First-principles data

PdSe2 in Pbca, neutral Se interstitial, 24-atom cell
functional: r2SCAN+rVV10
greatest distance moved by any host atom: 0.975 Å

(100) CoGa3 surface in P4_2/mnm, 6.3 Å thin film
functional: LDA
remark: doubtful: it includes the strain energy of another functional's geometry
surface formation energy: 1.8 J m-2